DFT results

1. Ba2MgS3 in P-3m1: DFT (PBEsol) hole effective mass m_h* harmonically averaged over directions 0.507 m0, modulus of rigidity (Hill average) 22.52 GPa, VRH-averaged elastic modulus E 59.16 GPa, stiffness matrix element C11 72.29 GPa, stiffness matrix element C12 42.98 GPa